First-principles data

compound & symmetry & method & lowest optical phonon at the zone centre (negative if imaginary) [cm⁻¹] \\
\hline
Mg2SrBr6 & P-62m & PET-MAD-S 1.6 (machine-learned potential) & -181.3 \\
Ni$_4$SiY & Cmmm & r2SCAN meta-GGA & 112.2 \\